SbAsS3 (space group Pnma), Bi substituting for Sb, 1 in 8 by HSE06+D3(BJ) (remark: doubtful: the cells may differ in a second way, such as a distortion that only some of them made, so their differences needn't come from the stated change) → calculated widest gap near the Fermi level 1.871 eV, calculated gap between filled and empty levels 1.871 eV; vs expt.: SbAsS3 (amorphous): optical gap = 1.87 eV (film, 298 K, indirect allowed Tauc fit, after 532 nm laser illumination, optical transmission)
tetragonal MgV<sub>2</sub>O<sub>4</sub> (magnesium vanadium oxide) (space group I4<sub>1</sub>/amd, #141), Mg-site Cu, 1/4 substitution by DFT-HSE06 (remark: not the ground state) → net spin moment of the cell 15 μB, largest spin moment on one atom 1.853 μB